Simulation summary

LiTiRhPb (F-43m) (ε_[001] = -0.5%, uniaxial) was studied in PET-OMat-S (machine-learned potential), where its E<sub>strained</sub> − E<sub>unstrained</sub> equals 0.105 meV per atom and its uniaxial stress (tension positive) equals -0.389 GPa.

HfCdZn<sub>4</sub> (P4/mmm) was studied in PET-MAD-S 1.6 (machine-learned potential), where its Voigt–Reuss–Hill shear modulus equals 26.19 GPa, its polycrystalline Young's modulus (Hill) equals 71.26 GPa, its elastic tensor component C<sub>11</sub> equals 110.8 GPa, its elastic tensor component C<sub>12</sub> equals 79.43 GPa, its elastic tensor component C<sub>13</sub> equals 71.55 GPa and its elastic tensor component C<sub>33</sub> equals 102.5 GPa.

Within PBEsol, SrMg<sub>5</sub> (P6/mmm) is found to have a formation energy of -0.05 eV per atom.

ordered Mg<sub>0.4</sub>Zn<sub>0.6</sub>S<sub>0.8</sub>Se<sub>0.2</sub> (Imm2) was studied in r2SCAN, where its lowest zone-centre optic mode frequency (negative when imaginary) equals 54.54 cm⁻¹, its direction-averaged lattice contribution to the thermal conductivity at 300 K equals 12.14 W/m-K and its average lattice thermal conductivity of the isotopically pure crystal at 300 K equals 12.66 W/m-K.

TiB<sub>3</sub>N<sub>4</sub> (Pm) was studied in r2SCAN, where its lowest zone-centre optic mode frequency (negative when imaginary) equals 203.8 cm⁻¹.

InGa3P3Sb (P3m1) was studied in HSE06, where its average volume per atom equals 23.7 Å³ per atom.

Within PET-MAD-S 1.6 (machine-learned potential), In6GaP7 (R3m) (remark: without LO-TO splitting) is found to have a highest optical phonon frequency at Γ of 361 cm⁻¹.

Within PBEsol+SOC, MoCo<sub>2</sub> (Fd-3m) is found to have a magnetization M of 0.61 μB per atom.

Within PET-OMAD-S+D3(BJ) (machine-learned potential), cubic BAs (ε_[001] = -2%, uniaxial) is found to have a direction-averaged lattice contribution to the thermal conductivity at 300 K of 638.4 W/m-K, a lattice thermal conductivity κ<sub>⊥</sub> (normal to c) at 300 K of 656.8 W/m-K, a c-axis lattice thermal conductivity at 300 K of 601.6 W/m-K and an average lattice thermal conductivity of the isotopically pure crystal at 300 K of 681.9 W/m-K. Experimentally, BAs (zincblende, F-43m) has a thermal conductivity of 1000 W/(m K) (single crystal, grown by chemical vapor transport). Experimentally, unstrained BAs (zincblende, F-43m) has a thermal conductivity of 1180 W/(m K) (single crystal, 298 K, isotopically pure 11B, highest of many spots, time-domain thermoreflectance) and a thermal conductivity of 1300 W/(m K) (single crystal, 298 K, nearly defect-free).

Cd<sub>2</sub>SiO<sub>4</sub> (C2/m) was studied in r2SCAN, where its average volume per atom equals 10.8 Å³ per atom.

Within PBEsol on HSE06 bands + spin-orbit coupling, ordered Mg<sub>0.75</sub>Cd<sub>0.25</sub>O (P-43m) is found to have a directionally averaged electron mobility at 300 K of 170.1 cm²/(V s).

Within SOGGA, ordered CdSe<sub>0.25</sub>S<sub>0.5</sub>Te<sub>0.25</sub> (Cm) (remark: doubtful: it includes the strain energy of another functional's geometry) is found to have a formation energy of -0.47 eV per atom.